Simulation summary

r²SCAN+SOC + Boltzmann transport with a constant mean free path predicts that Bi2PdO4 (bismuth palladium oxide) in I4cm, tetragonal (r2SCAN structure) (remark: the same calculation in r2SCAN missed its lab check; it has a gap, or nearly one, in some functional, so may be no metal) has an ordinary Hall coefficient for B ∥ a and ωcτ ≪ 1 at 295 K (RH < 0 for electrons) of 14.5 ×10⁻¹⁰ m³/C, a low-field ordinary Hall coefficient RH at 295 K for B ∥ c of -59.8 ×10⁻¹⁰ m³/C and an orientationally averaged weak-field ordinary Hall coefficient at 295 K of -10.3 ×10⁻¹⁰ m³/C.

r²SCAN + Boltzmann transport with a constant mean free path predicts that Mg2Rh intermetallic in I4/mmm, tetragonal (r2SCAN structure) (remark: this method missed its lab check) has an ordinary Hall coefficient for B ∥ a and ωcτ ≪ 1 at 295 K (RH < 0 for electrons) of 0.650 ×10⁻¹⁰ m³/C, a low-field ordinary Hall coefficient RH at 295 K for B ∥ c of 3.55 ×10⁻¹⁰ m³/C and an orientationally averaged weak-field ordinary Hall coefficient at 295 K of 1.62 ×10⁻¹⁰ m³/C.

PBEsol + Boltzmann transport with a constant relaxation time predicts that hafnium diantimonide in Pnnm, orthorhombic (r2SCAN structure, axes c < a < b) (remark: the same calculation in r2SCAN missed its lab check on Hall coefficients for a constant mean free path; the mean Hall coefficient's sign depends on the scattering that is assumed; so anisotropic that a polycrystal's value can lie far from the mean) has an ordinary Hall coefficient for B ∥ a and ωcτ ≪ 1 at 295 K (RH < 0 for electrons) of -9.19 ×10⁻¹⁰ m³/C, an initial slope dρ_H/dB of the ordinary Hall resistivity for B ∥ b at 295 K (negative if electron-like) of -18.8 ×10⁻¹⁰ m³/C, a low-field ordinary Hall coefficient RH at 295 K for B ∥ c of -49.9 ×10⁻¹⁰ m³/C and an orientationally averaged weak-field ordinary Hall coefficient at 295 K of -26.0 ×10⁻¹⁰ m³/C.

HSE06 + Boltzmann transport with a constant mean free path predicts that MgAlSi (magnesium aluminum silicide) in Pnma, orthorhombic (r2SCAN structure, axes b < a < c) (remark: the same calculation in r2SCAN missed its lab check; a component's sign depends on the scattering that is assumed; so anisotropic that a polycrystal's value can lie far from the mean) has an ordinary Hall coefficient for B ∥ a and ωcτ ≪ 1 at 295 K (RH < 0 for electrons) of -0.520 ×10⁻¹⁰ m³/C, an initial slope dρ_H/dB of the ordinary Hall resistivity for B ∥ b at 295 K (negative if electron-like) of -2.65 ×10⁻¹⁰ m³/C, a low-field ordinary Hall coefficient RH at 295 K for B ∥ c of -1.42 ×10⁻¹⁰ m³/C and an orientationally averaged weak-field ordinary Hall coefficient at 295 K of -1.53 ×10⁻¹⁰ m³/C.

RPBE + Boltzmann transport with electron-phonon scattering predicts that AuCu3-type YIn3 (remark: the same calculation in r2SCAN missed its lab check on Hall coefficients for a constant mean free path) has a normal Hall coefficient at 295 K (low field, negative for n-type conduction) of -3.10 ×10⁻¹⁰ m³/C and a phonon-limited μH(295 K) of 20 cm²/(V s).

LAK + Boltzmann transport with a constant mean free path predicts that Lu3Cu3Ga8 in Immm (r2SCAN structure, axes a < b < c) (remark: the same calculation in r2SCAN missed its lab check; the mean Hall coefficient's sign depends on the scattering that is assumed) has an ordinary Hall coefficient for B ∥ a and ωcτ ≪ 1 at 295 K (RH < 0 for electrons) of -2.08 ×10⁻¹⁰ m³/C, an initial slope dρ_H/dB of the ordinary Hall resistivity for B ∥ b at 295 K (negative if electron-like) of -3.61 ×10⁻¹⁰ m³/C, a low-field ordinary Hall coefficient RH at 295 K for B ∥ c of 2.27 ×10⁻¹⁰ m³/C and an orientationally averaged weak-field ordinary Hall coefficient at 295 K of -1.14 ×10⁻¹⁰ m³/C.

r²SCAN + Boltzmann transport with a constant mean free path predicts that YAgSn in P63mc (r2SCAN structure) (remark: this method missed its lab check; the mean Hall coefficient's sign depends on the scattering that is assumed; the bands' parts of the mean Hall coefficient nearly cancel, so unequal scattering could change even its sign; so anisotropic that a polycrystal's value can lie far from the mean) has an ordinary Hall coefficient for B ∥ a and ωcτ ≪ 1 at 295 K (RH < 0 for electrons) of -35.2 ×10⁻¹⁰ m³/C, a low-field ordinary Hall coefficient RH at 295 K for B ∥ c of 8.49 ×10⁻¹⁰ m³/C and an orientationally averaged weak-field ordinary Hall coefficient at 295 K of -20.6 ×10⁻¹⁰ m³/C.

r²SCAN+SOC + Boltzmann transport with a constant relaxation time predicts that Cs2In3 intermetallic in I4/mmm, tetragonal (r2SCAN structure) (remark: the same calculation in r2SCAN missed its lab check on Hall coefficients for a constant mean free path; its Fermi surface is small, so slight doping could change this greatly; it has a gap, or nearly one, in some functional, so may be no metal; the mean Hall coefficient's sign depends on the scattering that is assumed; may not be converged; so anisotropic that a polycrystal's value can lie far from the mean) has an ordinary Hall coefficient for B ∥ a and ωcτ ≪ 1 at 295 K (RH < 0 for electrons) of 65.2 ×10⁻¹⁰ m³/C, a low-field ordinary Hall coefficient RH at 295 K for B ∥ c of -3100 ×10⁻¹⁰ m³/C and an orientationally averaged weak-field ordinary Hall coefficient at 295 K of -990 ×10⁻¹⁰ m³/C.

PBEsol + Boltzmann transport with a constant relaxation time gives CaBe2Ge2-type SrPd2Sb2 (r2SCAN structure) (remark: the same calculation in r2SCAN missed its lab check on Hall coefficients for a constant mean free path; so anisotropic that a polycrystal's value can lie far from the mean) an ordinary Hall coefficient for B ∥ a and ωcτ ≪ 1 at 295 K (RH < 0 for electrons) of 5.34 ×10⁻¹⁰ m³/C, a low-field ordinary Hall coefficient RH at 295 K for B ∥ c of -1.94 ×10⁻¹⁰ m³/C and an orientationally averaged weak-field ordinary Hall coefficient at 295 K of 2.91 ×10⁻¹⁰ m³/C.

r²SCAN+SOC + Boltzmann transport with a constant mean free path predicts that La3Tl5 intermetallic in Cmcm, orthorhombic (r2SCAN structure, axes b < a < c) (remark: the same calculation in r2SCAN missed its lab check) has an ordinary Hall coefficient for B ∥ a and ωcτ ≪ 1 at 295 K (RH < 0 for electrons) of -9.27 ×10⁻¹⁰ m³/C, an initial slope dρ_H/dB of the ordinary Hall resistivity for B ∥ b at 295 K (negative if electron-like) of -9.96 ×10⁻¹⁰ m³/C, a low-field ordinary Hall coefficient RH at 295 K for B ∥ c of 2.71 ×10⁻¹⁰ m³/C and an orientationally averaged weak-field ordinary Hall coefficient at 295 K of -5.51 ×10⁻¹⁰ m³/C.

r²SCAN+SOC + Boltzmann transport with a constant mean free path predicts that t-platinum dibismuthide (r2SCAN structure) (remark: the same calculation in r2SCAN missed its lab check; without dispersion, so weakly bound layers or chains may lie too far apart) has an ordinary Hall coefficient for B ∥ a and ωcτ ≪ 1 at 295 K (RH < 0 for electrons) of 4.42 ×10⁻¹⁰ m³/C, a low-field ordinary Hall coefficient RH at 295 K for B ∥ c of 20.5 ×10⁻¹⁰ m³/C and an orientationally averaged weak-field ordinary Hall coefficient at 295 K of 9.77 ×10⁻¹⁰ m³/C.

PBEsol + Boltzmann transport with a constant mean free path predicts that Lu5In3 intermetallic in P6_3/mcm, hexagonal (r2SCAN structure) (remark: the same calculation in r2SCAN missed its lab check; a lower, magnetic state may exist; a component's sign depends on the scattering that is assumed) has an ordinary Hall coefficient for B ∥ a and ωcτ ≪ 1 at 295 K (RH < 0 for electrons) of 4.18 ×10⁻¹⁰ m³/C, a low-field ordinary Hall coefficient RH at 295 K for B ∥ c of 1.01 ×10⁻¹⁰ m³/C and an orientationally averaged weak-field ordinary Hall coefficient at 295 K of 3.12 ×10⁻¹⁰ m³/C.

r²SCAN + Boltzmann transport with a constant relaxation time predicts that Ta5Ga3 in I4/mcm (r2SCAN structure) (remark: this method missed its lab check on Hall coefficients for a constant mean free path; so anisotropic that a polycrystal's value can lie far from the mean) has an ordinary Hall coefficient for B ∥ a and ωcτ ≪ 1 at 295 K (RH < 0 for electrons) of 8.15 ×10⁻¹⁰ m³/C, a low-field ordinary Hall coefficient RH at 295 K for B ∥ c of 8.63 ×10⁻¹⁰ m³/C and an orientationally averaged weak-field ordinary Hall coefficient at 295 K of 8.31 ×10⁻¹⁰ m³/C.

HSE06 + Boltzmann transport with a constant mean free path predicts that Pt3Sb2 in Ibam (r2SCAN structure, axes c < a < b) (remark: the same calculation in r2SCAN missed its lab check; the mean Hall coefficient's sign depends on the scattering that is assumed) has an ordinary Hall coefficient for B ∥ a and ωcτ ≪ 1 at 295 K (RH < 0 for electrons) of -1.82 ×10⁻¹⁰ m³/C, an initial slope dρ_H/dB of the ordinary Hall resistivity for B ∥ b at 295 K (negative if electron-like) of -0.333 ×10⁻¹⁰ m³/C, a low-field ordinary Hall coefficient RH at 295 K for B ∥ c of -1.90 ×10⁻¹⁰ m³/C and an orientationally averaged weak-field ordinary Hall coefficient at 295 K of -1.35 ×10⁻¹⁰ m³/C.

LAK + Boltzmann transport with a constant mean free path predicts that Heusler Cu2TiAl (r2SCAN structure) (remark: the same calculation in r2SCAN missed its lab check) has a normal Hall coefficient at 295 K (low field, negative for n-type conduction) of -1.93 ×10⁻¹⁰ m³/C.

r²SCAN+SOC + Boltzmann transport with a constant relaxation time predicts that ScRh3Si7 in R-3c (r2SCAN structure) (remark: the same calculation in r2SCAN missed its lab check on Hall coefficients for a constant mean free path; the mean Hall coefficient's sign depends on the scattering that is assumed; so anisotropic that a polycrystal's value can lie far from the mean) has an ordinary Hall coefficient for B ∥ a and ωcτ ≪ 1 at 295 K (RH < 0 for electrons) of 13.9 ×10⁻¹⁰ m³/C, a low-field ordinary Hall coefficient RH at 295 K for B ∥ c of 1.63 ×10⁻¹⁰ m³/C and an orientationally averaged weak-field ordinary Hall coefficient at 295 K of 9.81 ×10⁻¹⁰ m³/C.

r²SCAN+SOC + Boltzmann transport with a constant relaxation time predicts that Y2Ni2In in Cmmm (r2SCAN structure, axes c < a < b) (remark: the same calculation in r2SCAN missed its lab check on Hall coefficients for a constant mean free path; a component's sign depends on the scattering that is assumed; so anisotropic that a polycrystal's value can lie far from the mean) has an ordinary Hall coefficient for B ∥ a and ωcτ ≪ 1 at 295 K (RH < 0 for electrons) of -2.80 ×10⁻¹⁰ m³/C, an initial slope dρ_H/dB of the ordinary Hall resistivity for B ∥ b at 295 K (negative if electron-like) of -0.097 ×10⁻¹⁰ m³/C, a low-field ordinary Hall coefficient RH at 295 K for B ∥ c of -1.25 ×10⁻¹⁰ m³/C and an orientationally averaged weak-field ordinary Hall coefficient at 295 K of -1.38 ×10⁻¹⁰ m³/C.

HSE06 + Boltzmann transport with a constant mean free path gives LaRh3B2 (lanthanum rhodium boride) in P6/mmm, hexagonal (r2SCAN structure) (remark: the same calculation in r2SCAN missed its lab check; so anisotropic that a polycrystal's value can lie far from the mean) an ordinary Hall coefficient for B ∥ a and ωcτ ≪ 1 at 295 K (RH < 0 for electrons) of 2.80 ×10⁻¹⁰ m³/C, a low-field ordinary Hall coefficient RH at 295 K for B ∥ c of 8.01 ×10⁻¹⁰ m³/C and an orientationally averaged weak-field ordinary Hall coefficient at 295 K of 4.54 ×10⁻¹⁰ m³/C.

LAK + Boltzmann transport with a constant relaxation time predicts that CaCu intermetallic in P2_1/m, monoclinic (r2SCAN structure, axes b < a < c) (remark: the same calculation in r2SCAN missed its lab check on Hall coefficients for a constant mean free path; so anisotropic that a polycrystal's value can lie far from the mean) has an orientationally averaged weak-field ordinary Hall coefficient at 295 K of -2.74 ×10⁻¹⁰ m³/C.

PBEsol + Boltzmann transport with a constant mean free path predicts that Rb3Cu8Se6 (rubidium copper selenide) in C2/m, monoclinic (r2SCAN structure, axes b < c < a) (remark: the same calculation in r2SCAN missed its lab check; so anisotropic that a polycrystal's value can lie far from the mean) has an orientationally averaged weak-field ordinary Hall coefficient at 295 K of 8.08 ×10⁻¹⁰ m³/C.

r²SCAN+SOC + Boltzmann transport with a constant relaxation time gives NbIrSi (niobium iridium silicide) in Pnma, orthorhombic (r2SCAN structure, axes b < a < c) (remark: the same calculation in r2SCAN missed its lab check on Hall coefficients for a constant mean free path; a component's sign depends on the scattering that is assumed) an ordinary Hall coefficient for B ∥ a and ωcτ ≪ 1 at 295 K (RH < 0 for electrons) of -2.84 ×10⁻¹⁰ m³/C, an initial slope dρ_H/dB of the ordinary Hall resistivity for B ∥ b at 295 K (negative if electron-like) of -4.42 ×10⁻¹⁰ m³/C, a low-field ordinary Hall coefficient RH at 295 K for B ∥ c of -25.4 ×10⁻¹⁰ m³/C and an orientationally averaged weak-field ordinary Hall coefficient at 295 K of -10.9 ×10⁻¹⁰ m³/C.

r²SCAN+SOC + Boltzmann transport with a constant relaxation time predicts that BaNiO3-type barium zirconium selenide (r2SCAN structure) (remark: the same calculation in r2SCAN missed its lab check on Hall coefficients for a constant mean free path; without dispersion, so weakly bound layers or chains may lie too far apart; its Fermi surface is small, so slight doping could change this greatly; it has a gap, or nearly one, in some functional, so may be no metal; the mean Hall coefficient's sign depends on the scattering that is assumed; may not be converged) has an ordinary Hall coefficient for B ∥ a and ωcτ ≪ 1 at 295 K (RH < 0 for electrons) of -2510 ×10⁻¹⁰ m³/C, a low-field ordinary Hall coefficient RH at 295 K for B ∥ c of -5.73 ×10⁻¹⁰ m³/C and an orientationally averaged weak-field ordinary Hall coefficient at 295 K of -1680 ×10⁻¹⁰ m³/C.

r²SCAN+SOC + Boltzmann transport with a constant relaxation time gives Mg3Au intermetallic in P-3c1, trigonal (r2SCAN structure) (remark: the same calculation in r2SCAN missed its lab check on Hall coefficients for a constant mean free path; a component's sign depends on the scattering that is assumed) an ordinary Hall coefficient for B ∥ a and ωcτ ≪ 1 at 295 K (RH < 0 for electrons) of 0.524 ×10⁻¹⁰ m³/C, a low-field ordinary Hall coefficient RH at 295 K for B ∥ c of 2.13 ×10⁻¹⁰ m³/C and an orientationally averaged weak-field ordinary Hall coefficient at 295 K of 1.06 ×10⁻¹⁰ m³/C.

HSE06 + Boltzmann transport with a constant relaxation time predicts that La4Si4I3 in C2/m, monoclinic (r2SCAN structure, axes b < c < a) (remark: the same calculation in r2SCAN missed its lab check on Hall coefficients for a constant mean free path; without dispersion, so weakly bound layers or chains may lie too far apart; may not be converged; so anisotropic that a polycrystal's value can lie far from the mean; numerically unsure, as it hardly conducts in one direction) has an orientationally averaged weak-field ordinary Hall coefficient at 295 K of -4.62 ×10⁻¹⁰ m³/C.

r²SCAN + Boltzmann transport with a constant relaxation time gives C15 LaRh2 in Fd-3m, cubic (r2SCAN structure) (remark: this method missed its lab check on Hall coefficients for a constant mean free path) a normal Hall coefficient at 295 K (low field, negative for n-type conduction) of 2.40 ×10⁻¹⁰ m³/C.

HSE06 + Boltzmann transport with a constant relaxation time gives BaPd2Sb2 (barium palladium antimonide) in P4/nmm, tetragonal (r2SCAN structure) (remark: the same calculation in r2SCAN missed its lab check on Hall coefficients for a constant mean free path; so anisotropic that a polycrystal's value can lie far from the mean) an ordinary Hall coefficient for B ∥ a and ωcτ ≪ 1 at 295 K (RH < 0 for electrons) of -1.67 ×10⁻¹⁰ m³/C, a low-field ordinary Hall coefficient RH at 295 K for B ∥ c of -1.36 ×10⁻¹⁰ m³/C and an orientationally averaged weak-field ordinary Hall coefficient at 295 K of -1.57 ×10⁻¹⁰ m³/C.

LAK + Boltzmann transport with a constant relaxation time predicts that Mg2Ru5B4 in Pbam (r2SCAN structure, axes c < a < b) (remark: the same calculation in r2SCAN missed its lab check on Hall coefficients for a constant mean free path; a component's sign depends on the scattering that is assumed; so anisotropic that a polycrystal's value can lie far from the mean) has an ordinary Hall coefficient for B ∥ a and ωcτ ≪ 1 at 295 K (RH < 0 for electrons) of 4.35 ×10⁻¹⁰ m³/C, an initial slope dρ_H/dB of the ordinary Hall resistivity for B ∥ b at 295 K (negative if electron-like) of 5.16 ×10⁻¹⁰ m³/C, a low-field ordinary Hall coefficient RH at 295 K for B ∥ c of 2.98 ×10⁻¹⁰ m³/C and an orientationally averaged weak-field ordinary Hall coefficient at 295 K of 4.16 ×10⁻¹⁰ m³/C.

PBEsol + Boltzmann transport with electron-phonon scattering predicts that fluorite-type NbH2 in Fm-3m (remark: the same calculation in r2SCAN missed its lab check on Hall coefficients for a constant mean free path) has a normal Hall coefficient at 295 K (low field, negative for n-type conduction) of -1.71 ×10⁻¹⁰ m³/C and a phonon-limited μH(295 K) of 16 cm²/(V s).

PBEsol + Boltzmann transport with a constant relaxation time predicts that ordered Mg0.625Hg0.375 in P6_3/mcm, hexagonal (r2SCAN structure) (remark: the same calculation in r2SCAN missed its lab check on Hall coefficients for a constant mean free path) has an ordinary Hall coefficient for B ∥ a and ωcτ ≪ 1 at 295 K (RH < 0 for electrons) of 4.50 ×10⁻¹⁰ m³/C, a low-field ordinary Hall coefficient RH at 295 K for B ∥ c of 4.65 ×10⁻¹⁰ m³/C and an orientationally averaged weak-field ordinary Hall coefficient at 295 K of 4.55 ×10⁻¹⁰ m³/C.

LAK + Boltzmann transport with a constant relaxation time predicts that HfI3 in P63/mcm (r2SCAN structure) (remark: the same calculation in r2SCAN missed its lab check on Hall coefficients for a constant mean free path; without dispersion, so weakly bound layers or chains may lie too far apart; so anisotropic that a polycrystal's value can lie far from the mean) has an ordinary Hall coefficient for B ∥ a and ωcτ ≪ 1 at 295 K (RH < 0 for electrons) of -1.87 ×10⁻¹⁰ m³/C, a low-field ordinary Hall coefficient RH at 295 K for B ∥ c of -181 ×10⁻¹⁰ m³/C and an orientationally averaged weak-field ordinary Hall coefficient at 295 K of -61.4 ×10⁻¹⁰ m³/C.

LAK + Boltzmann transport with a constant mean free path gives A7 phosphorus (r2SCAN structure) (remark: the same calculation in r2SCAN missed its lab check; without dispersion, so weakly bound layers or chains may lie too far apart; the mean Hall coefficient's sign depends on the scattering that is assumed) an ordinary Hall coefficient for B ∥ a and ωcτ ≪ 1 at 295 K (RH < 0 for electrons) of 27.5 ×10⁻¹⁰ m³/C, a low-field ordinary Hall coefficient RH at 295 K for B ∥ c of -7.58 ×10⁻¹⁰ m³/C and an orientationally averaged weak-field ordinary Hall coefficient at 295 K of 15.8 ×10⁻¹⁰ m³/C.

r²SCAN+SOC + Boltzmann transport with a constant relaxation time predicts that CuTe2 in Pa-3 (r2SCAN structure) (remark: the same calculation in r2SCAN missed its lab check on Hall coefficients for a constant mean free path) has a normal Hall coefficient at 295 K (low field, negative for n-type conduction) of 0.883 ×10⁻¹⁰ m³/C.